Simulation summary

KBeInCl4 in P21/m by r2SCAN+rVV10 → Bader partial charge averaged over K sites 0.86 e, Bader partial charge averaged over Be sites 1.72 e, Bader partial charge averaged over In sites 0.83 e, Bader partial charge averaged over Cl sites -0.85 e
Sc2SiO4(CO3) in P-1 by r²SCAN → Bader partial charge averaged over Sc sites 2.18 e, Bader partial charge averaged over Si sites 3.32 e, Bader partial charge averaged over C sites 2.41 e, Bader partial charge averaged over O sites -1.44 e